DFT results

α-AlF3(01-12) at the pentacoordinated surface site, ligand transfer F* + Zn(CH3)2 → CH3* + ZnF(CH3), which hands CH3 to a top Al atom (originally bonded to 5 F), lateral cell area of 1.92 nm² / rev-vdW-DF2//r2SCAN+rVV10 (remark: not checked against measurements) / adsorption energy before reaction (negative if bound) -0.86 eV / reaction energy (from the separated reactants to the separated products) 1.59 eV / reaction energy (from the separated reactants to the adsorbed products, before desorption) -0.16 eV / desorption energy of the gaseous product 1.75 eV